- La2AgAl3 (Fmmm): r²SCAN EFG tensor eigenvalue Vzz for Ag 15.5 ×10²¹ V/m², EFG asymmetry parameter η at the Ag site 0.01
- trigonal Bi2Cl9Cs2Rb (P321): r2SCAN+rVV10 bismuth 6p occupation number per atom 1.9, chlorine 3p occupation number per atom 5.5, centre of gravity of the occupied Cl 3p states with respect to the top of the valence band -1.92 eV
- monoclinic Ca2InO6Ru (P21/c): r²SCAN In quadrupolar coupling magnitude 42.6 MHz, highest pure quadrupole resonance frequency of indium 6.96 MHz, EFG tensor eigenvalue Vzz for Ru -0.99 ×10²¹ V/m², EFG asymmetry parameter η at the Ru site 0.76, Ru quadrupolar coupling magnitude 11.1 MHz, highest pure quadrupole resonance frequency of ruthenium 3.05 MHz
- FeCmTeO6 (P-31c): r2SCAN+U electron mass m* in the basal (ab) plane 1.6 m_0
- hexagonal AuGaSr (P63/mmc): r²SCAN interband part of Im ε(ω) at a photon energy of 0.5 eV 47, interband part of Im ε(ω) at a photon energy of 0.75 eV 17, interband part of Im ε(ω) at a photon energy of 1 eV 8.5, interband part of Im ε(ω) at a photon energy of 1.25 eV 11, interband part of Im ε(ω) at a photon energy of 1.5 eV 15, interband part of Im ε(ω) at a photon energy of 2 eV 11
- rhombohedral AgBr6Nb (R-3): r2SCAN+rVV10 formation enthalpy -0.85 eV per atom
- orthorhombic Fe2PdPt3 (Fddd): r²SCAN intraband plasma frequency 4.57 eV, √⟨v_F²⟩ 4.76 ×10⁵ m/s, resistivity–mean free path product (ρλ) 13.7 ×10⁻¹⁶ Ω m², ωp,min 4.34 eV, maximum Drude plasma frequency 4.85 eV, best-axis ρλ 12.2 ×10⁻¹⁶ Ω m²
- orthorhombic BeI4Zn (I222): r2SCAN shifted to the HSE06 gap + spin-orbit coupling threshold energy for direct absorption of 1 per micrometer 4.21 eV, calculated absorption onset energy minus bandgap 0.48 eV, threshold energy for direct absorption of 10 per micrometer 4.48 eV, 589 nm absorption coefficient due to k-conserving transitions 0.00 per μm, theoretical maximum power conversion efficiency of a 0.5 μm thick solar cell from direct absorption 0.0 %
- tetragonal Ag12In3Mg (P4/mmm): r²SCAN reflectivity at 450 nm 63 %, reflectivity at 550 nm 79 %, reflectivity at 633 nm 87 %, reflectivity at 650 nm 88 %
- orthorhombic AuSY3 (Pnma): r2SCAN+rVV10 cell volume per atom 24.8 Å3/atom
- monoclinic CaS4SiSn (P21/m): r2SCAN+rVV10 B 25.2 GPa
- tetragonal Cl3Cs2O2Rb5 (I4/mmm): r2SCAN+rVV10 mh* (ab plane) 1.0 m_0